Crystal; Symmetry; Case; Theory; Quadrupole coupling eQVzz/h of ⁶⁷Zn [MHz]; Net spin on the atom (in its Voronoi cell) [electrons]
wurtzite ZnO; P63mc; interstitial O, charge +1, spin 1/2, about C1 symmetry, nucleus: Zn with 4 O at 1.97 to 1.98 Å, 2.92 Å from the atom with the most spin; PBEsol on HSE06 geometries; -2.02; 0.002